Calculated properties

r²SCAN predicts that the YNiSi (101) surface (Pnma) has a r2SCAN molecular adsorption energy of H2 of -0.18 eV.